Q: What does r2SCAN+rVV10 give for the reaction N-H* + B(OiPr)3 → N-B(OiPr)2* + iPrOH (first ligand exchange) on β-Si₃N₄(0001) (NH₂: 6.0/nm², NH: 6.0/nm²) (cell area 1.50 nm²)?
A: The final-state B–N bond length (new bond) is 1.42 Å.